Relaxed structures from a DFT study of Mo on Al's site near the interface of amorphous Al2O3 on monolayer MoS2

They can include metastable forms and reference structures, such as a clean host or a free molecule. Learned potentials proposed many of the starting structures, and made any amorphous part.

A periodic cell (Al59H8Mo17O94S32, charge +1), relaxed in r2SCAN+rVV10:
210
Lattice="12.6898 0 0 0 10.9897 0 0 0 19.6064" pbc="T T T"
S 6.486 1.651 1.442
S 9.66 1.652 1.443
S 4.898 4.4 1.446
S 8.068 4.403 1.436
S 11.253 4.401 1.435
S 0.149 7.153 1.431
S 9.648 7.155 1.439
S 8.067 9.889 1.448
S 3.333 1.648 1.461
S 0.132 1.665 1.506
S 1.721 4.399 1.472
S 3.325 7.147 1.451
S 6.479 7.15 1.457
S 1.765 9.881 1.487
S 4.906 9.884 1.469
S 11.235 9.894 1.45
Mo 1.741 0.742 3.017
Mo 4.913 0.735 3.016
Mo 8.071 0.734 2.998
Mo 11.241 0.73 3.012
Mo 0.134 3.501 3.035
Mo 3.318 3.484 3.015
Mo 6.49 3.484 3.002
Mo 9.662 3.495 2.993
Mo 1.73 6.236 2.999
Mo 4.9 6.225 3.015
Mo 8.068 6.228 2.999
Mo 11.247 6.237 2.984
Mo 0.134 8.976 3.002
Mo 3.334 8.961 3.033
Mo 6.493 8.975 3.024
Mo 9.657 8.985 3.008
S 9.656 1.663 4.545
S 11.229 4.432 4.548
S 9.662 7.147 4.547
S 3.332 1.649 4.562
S 0.141 1.657 4.578
S 6.498 1.655 4.565
S 1.729 4.414 4.576
S 4.907 4.393 4.571
S 8.078 4.398 4.56
S 0.138 7.146 4.555
S 3.313 7.121 4.578
S 6.483 7.136 4.581
S 1.721 9.883 4.551
S 4.914 9.897 4.588
S 8.081 9.9 4.572
S 11.245 9.894 4.566
H 2.035 10.66 6.556
H 8.617 6.827 6.707
H 8.984 1.386 6.931
H 3.214 2.4 7.165
O 2.267 2.665 7.309
O 11.471 3.445 7.271
O 2.334 10.923 7.443
O 4.844 2.146 7.745
Mo 4.561 6.438 7.651
O 11.61 6.483 7.722
O 8.711 6.83 7.675
O 10.798 9.111 7.728
O 12.444 0.639 7.826
O 9.456 1.481 7.763
O 3.788 4.775 7.828
O 6.21 5.12 7.91
O 3.426 7.776 7.931
O 0.992 8.77 7.935
Al 11.194 1.936 8.008
O 1.087 5.403 8.056
Al 1.401 1.352 8.227
Al 12.023 4.779 8.172
Al 0.534 7.089 8.312
Al 10.31 7.564 8.258
Al 12.228 9.87 8.277
Al 5.211 3.684 8.439
O 6.04 7.547 8.355
Al 2.13 4.064 8.475
Al 2.736 9.463 8.471
O 4.646 10.048 8.509
Al 7.301 6.302 8.645
Al 5.306 0.745 8.692
O 6.976 1.139 9.111
O 0.683 2.889 9.188
Al 8.71 1.424 9.427
Al 5.623 8.879 9.448
O 2.33 1.092 9.705
O 10.816 1.955 9.756
O 11.624 4.741 9.901
O 10.157 7.223 9.948
O 2.917 3.773 10.03
O 0.235 7.308 10.029
O 12.222 9.982 10.058
O 9.447 0.01 10.205
O 5.496 3.613 10.171
O 2.338 9.616 10.224
O 7.666 6.22 10.329
O 7.01 9.398 10.345
O 4.912 0.835 10.446
Al 1.833 2.531 10.643
O 3.683 6.244 10.594
O 8.14 2.597 10.658
Al 11.896 3.094 10.712
Al 11.203 0.28 10.807
Al 11.578 6.322 10.801
Al 3.284 0.217 10.94
Al 6.298 2.051 10.86
Al 0.686 8.825 10.949
O 4.792 8.615 10.959
Al 4.091 4.645 11.121
Al 8.352 10.123 11.217
O 12.598 1.269 11.366
Al 9.032 7.175 11.404
Al 3.506 7.592 11.642
O 0.694 3.381 11.782
Al 6.91 5.631 11.812
O 9.295 8.844 11.941
Al 5.793 9.889 11.894
O 7.146 0.162 12.104
O 2.665 1.703 12.113
Al 8.933 3.147 12.111
O 10.679 3.453 12.079
O 10.283 6.147 12.11
O 1.84 8.002 12.173
O 12.636 5.743 12.281
O 12.134 8.451 12.347
O 5.396 5.023 12.361
O 4.087 10.466 12.414
O 10.691 10.861 12.526
O 5.967 2.334 12.63
O 2.978 4.393 12.642
O 7.79 4.341 12.695
O 7.823 6.812 12.764
Al 0.8 1.64 12.875
Al 1.109 4.496 13.108
Al 11.029 4.903 13.124
O 8.878 1.83 13.246
Al 0.545 7.205 13.162
Al 10.695 9.171 13.157
O 6.328 8.978 13.306
O 4.085 7.182 13.357
Al 3.286 2.748 13.624
O 1.468 0.068 13.681
Al 10.391 1.099 13.73
Al 7.148 1.271 13.67
Al 6.157 3.851 13.73
Al 3.221 10.85 13.85
Al 3.493 5.628 14.023
O 12.081 1.586 14.09
O 1.55 2.892 14.127
Al 8.196 5.745 14.137
O 1.659 5.922 14.146
O 12.275 4.377 14.331
O 9.712 4.789 14.338
Al 4.996 8.377 14.264
O 4.408 3.908 14.522
O 9.539 8.671 14.553
O 3.789 1.318 14.663
O 12.18 7.178 14.688
O 6.64 5.283 14.838
Al 7.564 9.161 14.849
O 11.787 9.77 14.845
O 6.931 2.643 14.859
O 3.731 9.528 14.925
O 7.016 10.928 14.867
Al 0.334 10.987 15.034
O 9.865 0.462 15.243
Al 12.673 2.861 15.402
O 6.099 8.271 15.605
Al 0.126 5.676 15.698
O 3.733 5.909 15.831
O 8.545 6.59 15.753
Al 10.195 7.182 15.813
Al 12.63 8.409 15.987
Al 9.983 4.38 16.075
Al 10.093 9.844 16.088
O 0.596 1.307 16.225
O 1.228 9.669 16.151
O 10.885 2.852 16.255
Al 4.477 4.362 16.295
Al 4.149 1.458 16.42
O 11.08 5.715 16.425
O 0.752 4.147 16.5
Al 2.958 9.552 16.508
O 8.321 9.659 16.507
Al 7.089 2.786 16.627
Al 7.167 5.541 16.635
O 1.05 7.038 16.642
Al 7.132 0.054 16.71
Al 9.922 1.437 16.71
O 3.417 3.025 16.845
O 8.41 4.16 16.82
O 11.007 8.409 16.795
O 5.798 1.347 16.921
O 5.974 4.124 17.083
Al 2.723 6.644 17.131
O 3.081 0.216 17.215
O 8.232 1.475 17.178
Al 5.651 8.109 17.29
O 3.71 8.178 17.351
O 10.637 0.038 17.518
Al 2.036 3.836 17.645
Al 1.421 0.79 17.664
O 6.415 6.674 17.746
O 6.025 9.826 17.778
H 11.435 10.9 18.071
O 2.723 5.3 18.212
H 5.476 10.281 18.428
O 1.546 2.364 18.556
O 0.377 10.828 18.655
H 0.55 9.927 18.928
H 0.947 2.38 19.325

A periodic cell (Al59H8Mo17O94S32, charge +2, net moment 1 μB), relaxed in r2SCAN+rVV10:
210
Lattice="12.6898 0 0 0 10.9897 0 0 0 19.6064" pbc="T T T"
S 3.579 1.665 1.487
S 6.744 1.664 1.485
S 9.913 1.664 1.492
S 1.98 4.416 1.497
S 5.159 4.412 1.483
S 8.328 4.414 1.482
S 11.504 4.416 1.476
S 0.402 7.166 1.472
S 3.584 7.154 1.484
S 6.743 7.16 1.492
S 9.904 7.17 1.481
S 2.006 9.901 1.51
S 5.166 9.903 1.493
S 8.326 9.905 1.49
S 11.475 9.905 1.503
S 0.371 1.67 1.557
Mo 5.16 0.749 3.046
Mo 8.326 0.747 3.045
Mo 3.575 3.497 3.047
Mo 6.744 3.497 3.043
Mo 9.919 3.507 3.042
Mo 5.161 6.236 3.049
Mo 8.329 6.242 3.042
Mo 1.988 6.252 3.04
Mo 11.502 6.253 3.025
Mo 0.385 8.988 3.04
Mo 11.488 0.739 3.064
Mo 1.994 0.757 3.051
Mo 0.392 3.517 3.066
Mo 3.59 8.978 3.05
Mo 6.749 8.991 3.054
Mo 9.908 8.993 3.057
S 0.396 1.671 4.615
S 3.581 1.663 4.598
S 6.743 1.667 4.606
S 9.911 1.676 4.597
S 1.987 4.429 4.603
S 5.161 4.405 4.606
S 8.33 4.412 4.604
S 11.495 4.448 4.585
S 0.396 7.159 4.595
S 3.576 7.151 4.609
S 6.747 7.154 4.609
S 9.918 7.157 4.597
S 1.982 9.892 4.57
S 5.162 9.909 4.61
S 8.327 9.911 4.616
S 11.501 9.898 4.616
H 2 10.65 6.562
H 8.372 6.838 6.757
H 8.836 1.312 6.939
H 3.195 2.387 7.271
O 2.204 2.624 7.276
O 11.323 3.442 7.262
O 2.218 10.883 7.481
O 3.47 5.022 7.554
O 11.457 6.496 7.704
O 8.545 6.785 7.712
O 10.586 9.126 7.741
O 12.323 0.636 7.83
O 9.319 1.476 7.753
O 4.653 2.098 7.805
O 0.788 8.783 7.894
Al 11.071 1.924 7.975
O 0.904 5.372 8.02
Al 11.851 4.793 8.146
Al 1.313 1.336 8.214
O 6.157 4.824 8.307
Al 0.412 7.08 8.264
Al 10.154 7.558 8.26
Al 12.043 9.867 8.252
Al 1.986 4.04 8.361
O 5.848 7.353 8.418
O 3.075 7.667 8.412
O 4.578 9.982 8.368
Mo 4.237 6.224 8.534
Al 2.518 9.385 8.481
Al 5.117 0.655 8.676
Al 5.768 3.137 8.659
Al 7.192 6.172 8.715
O 6.789 1.505 8.974
O 0.596 2.856 9.173
Al 5.559 8.866 9.318
Al 8.671 1.514 9.452
O 2.346 1.159 9.66
O 10.659 1.978 9.727
O 2.809 3.899 9.94
O 11.509 4.711 9.887
O 10.047 7.19 9.954
O 0.115 7.285 9.991
O 12.057 9.952 10.043
O 9.305 0.037 10.202
O 6.913 9.473 10.207
O 2.143 9.689 10.223
O 5.331 3.287 10.365
O 3.934 6.148 10.432
O 7.569 6.238 10.411
O 4.908 0.546 10.484
Al 1.805 2.592 10.591
O 8.035 2.569 10.738
Al 11.812 3.063 10.693
Al 11.073 0.254 10.808
Al 11.482 6.285 10.782
O 4.688 8.602 10.812
Al 3.121 0.185 10.934
Al 0.558 8.802 10.908
Al 6.245 1.854 11.089
Al 4.109 4.415 11.128
Al 8.231 10.104 11.19
O 12.451 1.27 11.341
Al 8.956 7.165 11.433
Al 3.475 7.603 11.579
Al 5.607 9.976 11.746
O 0.633 3.354 11.757
Al 6.855 5.643 11.91
O 9.192 8.85 11.932
O 7.023 0.258 11.993
O 1.789 7.857 12.013
O 2.612 1.703 12.06
O 10.611 3.446 12.088
O 10.221 6.152 12.135
Al 8.87 3.146 12.164
O 12.565 5.706 12.263
O 5.326 4.999 12.367
O 12.114 8.452 12.363
O 3.885 10.356 12.372
O 10.6 10.836 12.532
O 2.953 4.346 12.561
O 7.708 4.319 12.744
Al 0.716 1.641 12.828
O 5.822 2.277 12.785
O 7.774 6.818 12.846
Al 1.064 4.467 13.093
Al 10.978 4.896 13.136
Al 0.525 7.153 13.129
O 6.223 9.062 13.148
O 4.078 7.169 13.214
Al 10.644 9.15 13.164
O 8.804 1.802 13.266
O 1.378 0.062 13.63
Al 3.245 2.711 13.636
Al 10.327 1.078 13.741
Al 7.094 1.273 13.751
Al 6.074 3.828 13.834
Al 3.119 10.798 13.838
Al 3.523 5.599 13.95
O 12.014 1.581 14.078
O 1.5 2.874 14.095
O 1.681 5.893 14.063
Al 8.151 5.718 14.19
Al 4.969 8.386 14.155
O 12.237 4.37 14.336
O 9.66 4.754 14.357
O 9.485 8.622 14.546
O 3.74 1.254 14.623
O 4.308 3.91 14.555
O 12.203 7.148 14.674
Al 7.566 9.134 14.831
O 11.705 9.759 14.838
O 6.909 2.634 14.922
O 6.584 5.267 14.856
O 3.682 9.475 14.879
O 6.997 10.884 14.855
Al 0.274 10.964 15.01
O 9.809 0.456 15.261
Al 12.605 2.834 15.399
O 6.084 8.251 15.495
Al 0.049 5.648 15.716
O 3.804 6.033 15.69
O 8.482 6.546 15.804
Al 10.103 7.169 15.878
Al 12.598 8.373 15.971
O 1.197 9.62 16.045
Al 9.905 4.359 16.106
Al 10.078 9.837 16.089
O 0.548 1.277 16.213
O 10.828 2.84 16.27
Al 4.124 1.408 16.375
Al 4.296 4.438 16.45
O 11.016 5.703 16.43
O 0.683 4.12 16.513
Al 2.911 9.528 16.466
O 8.302 9.624 16.498
Al 7.109 0.018 16.714
Al 9.877 1.418 16.74
Al 7.013 2.758 16.69
Al 7.07 5.495 16.656
O 1.025 6.978 16.651
O 3.335 2.921 16.772
O 10.98 8.388 16.79
O 5.761 1.3 16.914
O 8.333 4.135 16.864
Al 2.74 6.654 16.983
O 5.868 4.096 17.085
O 3.045 0.175 17.173
O 8.186 1.443 17.211
Al 5.6 8.092 17.192
O 3.675 8.175 17.312
O 10.622 0.014 17.514
Al 1.405 0.772 17.646
Al 2 3.746 17.584
O 6.312 6.659 17.713
O 5.987 9.787 17.715
O 2.981 5.156 17.866
H 11.405 10.841 18.079
H 5.435 10.229 18.371
O 1.537 2.332 18.559
O 0.384 10.735 18.57
H 0.671 10.07 19.198
H 0.967 2.328 19.355

A periodic cell (Al59H8Mo17O94S32, charge +2, net moment 1 μB), relaxed in r2SCAN+rVV10:
210
Lattice="12.6898 0 0 0 10.9897 0 0 0 19.6064" pbc="T T T"
S 0.317 7.179 1.45
S 0.285 1.693 1.536
S 3.497 1.68 1.467
S 6.661 1.68 1.464
S 9.827 1.681 1.474
S 1.893 4.433 1.48
S 5.075 4.428 1.463
S 8.243 4.428 1.463
S 11.419 4.429 1.462
S 3.5 7.171 1.466
S 6.659 7.176 1.472
S 9.821 7.185 1.462
S 1.926 9.913 1.487
S 5.081 9.917 1.474
S 8.241 9.921 1.47
S 11.391 9.925 1.479
Mo 1.908 0.772 3.026
Mo 5.079 0.764 3.026
Mo 8.24 0.763 3.026
Mo 11.403 0.758 3.045
Mo 3.49 3.513 3.025
Mo 6.66 3.511 3.025
Mo 9.832 3.522 3.026
Mo 1.904 6.268 3.02
Mo 5.078 6.252 3.028
Mo 8.244 6.258 3.022
Mo 11.418 6.267 3.008
Mo 0.301 9.004 3.013
Mo 3.506 8.993 3.034
Mo 6.665 9.006 3.036
Mo 9.824 9.011 3.036
Mo 0.307 3.533 3.053
S 1.892 9.907 4.543
S 0.313 1.685 4.596
S 3.496 1.677 4.571
S 6.659 1.681 4.586
S 9.82 1.69 4.583
S 1.907 4.447 4.587
S 5.075 4.42 4.586
S 8.244 4.428 4.585
S 11.408 4.463 4.571
S 0.312 7.178 4.572
S 3.493 7.163 4.591
S 6.663 7.17 4.59
S 9.834 7.175 4.575
S 5.08 9.925 4.593
S 8.244 9.927 4.596
S 11.418 9.916 4.591
H 2.008 10.632 6.5
H 8.463 6.872 6.722
H 9.082 1.626 7.003
H 3.119 2.413 7.098
O 2.176 2.659 7.27
O 11.365 3.477 7.309
O 2.298 10.91 7.388
O 4.768 2.053 7.7
O 11.528 6.557 7.67
O 8.604 6.841 7.683
O 10.664 9.154 7.673
O 12.403 0.638 7.822
O 9.483 1.561 7.876
O 0.893 8.807 7.879
O 3.705 4.66 7.986
O 0.999 5.401 8.043
Al 11.249 1.99 8.139
Al 11.907 4.868 8.102
Al 1.383 1.306 8.175
O 6.091 5.044 8.197
Al 10.208 7.612 8.235
O 3.228 7.736 8.177
Al 12.113 9.878 8.221
Al 0.472 7.121 8.253
O 5.903 7.479 8.423
Al 2.646 9.476 8.449
O 4.586 10.014 8.419
Al 5.166 3.538 8.452
Al 1.963 3.991 8.5
Mo 4.278 6.328 8.501
Al 5.206 0.69 8.688
Al 7.223 6.286 8.68
O 6.875 1.106 9.113
O 0.58 2.826 9.148
Al 8.59 1.392 9.426
Al 5.628 8.938 9.371
O 2.398 1.108 9.621
O 11.536 4.854 9.846
O 10.944 1.952 9.914
O 10.088 7.286 9.939
O 0.194 7.321 9.978
O 12.113 9.928 9.998
O 2.666 3.774 10.112
O 9.428 0.063 10.221
O 5.271 3.335 10.201
O 2.247 9.636 10.203
O 6.993 9.42 10.308
O 3.831 6.158 10.351
O 7.627 6.253 10.364
O 4.906 0.572 10.503
Al 1.634 2.373 10.649
O 8.06 2.591 10.646
Al 11.763 3.323 10.713
Al 11.288 0.304 10.824
Al 11.518 6.42 10.795
O 4.752 8.576 10.842
Al 3.175 0.177 10.949
Al 6.26 1.89 10.931
Al 0.626 8.841 10.896
Al 4.034 4.386 11.123
Al 8.322 10.156 11.202
O 0.239 0.963 11.355
Al 8.97 7.228 11.417
Al 3.5 7.626 11.596
O 0.522 3.284 11.805
Al 6.866 5.656 11.84
Al 5.688 9.964 11.8
O 7.077 0.245 12.027
O 1.82 7.883 12.041
O 9.248 8.894 11.969
O 2.663 1.689 12.112
Al 8.85 3.157 12.098
O 10.571 3.56 12.058
O 10.255 6.248 12.132
O 12.589 5.719 12.242
O 5.326 5.003 12.255
O 12.138 8.448 12.327
O 3.934 10.328 12.396
O 10.723 10.883 12.517
O 2.92 4.389 12.588
O 5.877 2.324 12.666
O 7.718 4.347 12.7
O 7.768 6.843 12.79
Al 0.798 1.566 12.917
Al 1.048 4.451 13.089
Al 10.968 4.969 13.137
Al 0.543 7.167 13.128
O 8.841 1.829 13.226
O 4.087 7.156 13.229
O 6.247 9.047 13.22
Al 10.694 9.18 13.16
Al 3.263 2.721 13.639
Al 10.353 1.098 13.725
Al 7.106 1.289 13.684
O 1.454 0.051 13.773
Al 6.086 3.85 13.766
Al 3.192 10.809 13.866
Al 3.482 5.61 13.968
O 12.039 1.595 14.074
O 1.521 2.88 14.115
O 1.648 5.893 14.094
Al 8.137 5.766 14.155
Al 4.965 8.365 14.197
O 12.226 4.383 14.319
O 9.653 4.822 14.339
O 4.326 3.94 14.524
O 9.513 8.646 14.55
O 3.81 1.278 14.626
O 12.209 7.171 14.661
O 6.575 5.296 14.808
Al 7.538 9.166 14.816
O 11.743 9.759 14.838
O 6.998 10.927 14.842
O 6.897 2.65 14.864
O 3.684 9.468 14.917
Al 0.296 10.958 15.086
O 9.825 0.46 15.231
Al 12.6 2.852 15.395
O 6.079 8.268 15.537
Al 0.063 5.665 15.691
O 3.786 6.047 15.699
O 8.459 6.59 15.78
Al 10.09 7.195 15.858
Al 12.593 8.374 15.985
Al 9.905 4.389 16.075
Al 10.07 9.846 16.077
O 0.532 1.307 16.245
O 10.82 2.863 16.233
O 1.176 9.636 16.172
Al 4.135 1.433 16.384
Al 4.3 4.454 16.433
O 11.015 5.729 16.406
O 0.678 4.138 16.504
Al 2.915 9.544 16.504
O 8.295 9.653 16.483
Al 7.017 2.784 16.635
Al 7.065 5.526 16.622
Al 7.109 0.049 16.697
Al 9.878 1.438 16.703
O 1.024 6.988 16.654
O 3.332 2.947 16.754
O 8.329 4.163 16.816
O 10.972 8.402 16.792
O 5.772 1.333 16.913
O 5.874 4.119 17.047
Al 2.737 6.668 17.007
O 3.046 0.205 17.182
O 8.193 1.477 17.169
Al 5.608 8.113 17.229
O 3.675 8.186 17.348
O 10.622 0.041 17.491
Al 1.995 3.765 17.576
Al 1.401 0.789 17.669
O 6.314 6.665 17.718
O 5.992 9.818 17.729
O 2.976 5.169 17.881
H 11.399 10.896 18.071
H 5.463 10.259 18.404
O 1.54 2.359 18.565
O 0.365 10.828 18.663
H 0.562 9.951 18.995
H 0.963 2.365 19.355

A periodic cell (Al59H8Mo17O94S32, charge +3), relaxed in r2SCAN+rVV10:
210
Lattice="12.6898 0 0 0 10.9897 0 0 0 19.6064" pbc="T T T"
S 0.309 1.702 1.549
S 3.523 1.693 1.477
S 6.689 1.692 1.475
S 9.854 1.693 1.491
S 1.92 4.447 1.489
S 5.103 4.439 1.471
S 8.272 4.441 1.477
S 11.443 4.444 1.476
S 0.34 7.193 1.467
S 3.525 7.181 1.474
S 6.688 7.188 1.483
S 9.847 7.198 1.48
S 1.947 9.927 1.504
S 5.11 9.929 1.483
S 8.27 9.932 1.485
S 11.413 9.937 1.5
Mo 1.935 0.788 3.04
Mo 5.105 0.776 3.034
Mo 8.266 0.774 3.042
Mo 3.517 3.526 3.036
Mo 6.686 3.523 3.034
Mo 9.859 3.534 3.042
Mo 1.93 6.28 3.033
Mo 5.105 6.264 3.036
Mo 8.269 6.27 3.037
Mo 11.443 6.279 3.025
Mo 0.324 9.015 3.033
Mo 3.534 9.004 3.04
Mo 6.691 9.018 3.048
Mo 11.429 0.77 3.064
Mo 0.333 3.546 3.062
Mo 9.848 9.022 3.055
S 0.341 1.7 4.61
S 3.527 1.691 4.581
S 6.683 1.694 4.597
S 9.844 1.703 4.6
S 5.103 4.433 4.593
S 8.268 4.439 4.599
S 1.933 4.457 4.596
S 11.436 4.474 4.585
S 0.339 7.187 4.59
S 3.521 7.177 4.599
S 6.685 7.181 4.602
S 9.858 7.185 4.594
S 1.923 9.921 4.553
S 5.104 9.938 4.601
S 8.266 9.938 4.612
S 11.443 9.928 4.611
H 2.142 10.537 6.5
H 8.552 6.644 6.721
H 9.182 1.68 6.994
H 3.249 2.358 7.217
O 2.261 2.57 7.249
O 11.367 3.451 7.306
O 2.359 10.796 7.419
O 3.543 4.847 7.59
O 11.528 6.522 7.7
O 8.654 6.676 7.689
O 10.675 9.103 7.702
O 12.438 0.576 7.82
O 4.694 2.007 7.812
O 9.536 1.579 7.887
O 0.926 8.734 7.949
Al 1.433 1.229 8.123
Al 11.886 4.832 8.121
O 0.969 5.343 8.085
Al 11.343 1.977 8.167
O 6.167 4.799 8.226
O 3.296 7.592 8.164
Al 10.2 7.562 8.247
Al 12.129 9.829 8.221
Al 0.462 7.055 8.301
Al 1.977 3.927 8.408
Mo 4.348 6.163 8.378
O 5.976 7.312 8.35
O 4.642 9.895 8.411
Al 2.675 9.339 8.462
Al 5.778 3.089 8.629
Al 5.156 0.581 8.705
Al 7.278 6.109 8.677
O 6.818 1.428 8.989
O 0.591 2.745 9.077
Al 5.665 8.769 9.327
Al 8.65 1.455 9.429
O 2.38 1.015 9.618
O 10.946 1.94 9.94
O 11.487 4.82 9.864
O 2.716 3.703 10.008
O 0.167 7.267 10.027
O 10.042 7.257 9.956
O 12.11 9.911 10.009
O 4.143 5.85 10.065
O 9.416 0.054 10.161
O 7.002 9.444 10.211
O 5.354 3.219 10.337
O 2.379 9.482 10.268
O 7.573 6.203 10.386
O 4.949 0.45 10.547
Al 1.616 2.344 10.598
O 8.084 2.562 10.707
Al 11.284 0.296 10.832
Al 11.707 3.325 10.77
Al 11.455 6.394 10.835
O 4.81 8.478 10.822
Al 3.16 0.178 10.95
Al 0.472 8.785 10.957
Al 6.299 1.822 11.093
Al 4.052 4.261 11.099
Al 8.346 10.14 11.155
O 0.24 0.922 11.365
Al 8.917 7.186 11.429
Al 5.762 9.905 11.697
O 0.523 3.265 11.765
Al 3.321 8.391 11.796
Al 6.777 5.67 11.881
O 7.1 0.245 11.963
O 9.182 8.864 11.964
O 2.693 1.645 12.085
O 10.553 3.517 12.124
O 10.16 6.158 12.136
Al 8.823 3.17 12.176
O 1.643 8.084 12.198
O 5.222 5.045 12.311
O 12.518 5.682 12.26
O 11.937 8.32 12.3
O 3.764 10.138 12.37
O 2.902 4.322 12.529
O 10.663 10.868 12.504
O 7.633 4.335 12.713
O 5.872 2.265 12.771
O 7.707 6.843 12.812
Al 0.775 1.556 12.92
Al 1.038 4.438 13.078
Al 10.936 4.95 13.183
Al 0.457 7.131 13.169
O 3.984 7.345 13.174
O 6.214 9.104 13.2
Al 10.608 9.162 13.175
O 8.812 1.819 13.276
Al 3.247 2.727 13.639
Al 10.331 1.077 13.745
O 1.431 0.058 13.777
Al 7.114 1.289 13.786
Al 6.069 3.833 13.838
Al 3.514 5.685 13.81
Al 3.156 10.812 13.884
O 1.662 5.909 13.981
O 12.011 1.585 14.066
O 1.501 2.862 14.089
Al 8.105 5.776 14.182
Al 4.972 8.392 14.21
O 12.21 4.368 14.348
O 9.601 4.787 14.367
O 4.312 3.928 14.502
O 3.815 1.272 14.599
O 9.452 8.658 14.565
O 12.127 7.11 14.691
O 6.549 5.299 14.835
O 11.722 9.724 14.81
O 6.911 2.658 14.93
Al 7.562 9.162 14.873
O 3.714 9.518 14.94
O 6.996 10.909 14.885
Al 0.278 10.921 15.092
O 9.813 0.438 15.256
Al 12.56 2.825 15.411
O 6.093 8.265 15.535
O 3.789 6.075 15.586
Al 12.672 5.62 15.758
O 8.44 6.584 15.798
Al 10.074 7.165 15.9
Al 12.576 8.346 15.983
Al 9.848 4.356 16.113
O 1.174 9.59 16.112
Al 10.052 9.832 16.118
O 0.499 1.28 16.246
O 10.782 2.841 16.244
Al 4.121 1.426 16.378
Al 4.264 4.467 16.366
O 0.642 4.104 16.524
O 10.962 5.689 16.462
Al 2.899 9.55 16.508
O 8.286 9.648 16.54
O 0.997 6.949 16.621
Al 9.857 1.412 16.738
Al 6.984 2.78 16.704
O 3.303 2.936 16.703
Al 7.026 5.514 16.656
Al 7.089 0.038 16.752
O 10.96 8.386 16.797
O 5.75 1.325 16.937
O 8.286 4.161 16.879
Al 2.732 6.667 16.906
O 5.82 4.117 17.042
O 3.017 0.21 17.171
O 8.174 1.465 17.212
Al 5.584 8.106 17.227
O 3.657 8.173 17.311
O 10.617 0.017 17.511
Al 1.998 3.76 17.558
Al 1.387 0.809 17.68
O 6.285 6.665 17.732
O 5.957 9.806 17.74
O 2.99 5.171 17.775
H 11.396 10.856 18.089
H 5.449 10.226 18.445
O 1.555 2.37 18.573
O 0.355 10.773 18.588
H 0.633 10.118 19.231
H 0.985 2.388 19.369
